Ga-Zn-O in the amorphous phase (Ga:Zn at. ratio 1:5), Zn atom (with a share of the trapped electrons; neighbours O at 2.05, 2.06 and 2.14 Å; nearest metal Zn at 2.42 Å; 3.67 Å from the defect) at interstitial H (charge -1; as a hydroxyl; nearest metals Zn at 2.3 Å, Zn at 2.3 Å, Zn at 2.4 Å, Zn at 2.6 Å and Zn at 2.9 Å)
functional: r2SCAN
remark: not checked against measurements; a learned potential made the glass; it may ionize in a larger cell; metals trap two of the electrons, and in HSE06 such forms are almost never as stable as charge +1; includes a lasting rearrangement of the glass; without the cell's charged background, about 0.2 eV higher per unit of positive charge; with the core hole its sign may differ
initial-state zinc 1s core-electron binding energy minus its mean value in the film without defects: 0.54 eV
initial-state Zn 1s core-level shift (CLS) from the same atom's binding energy in the pristine structure: 0.24 eV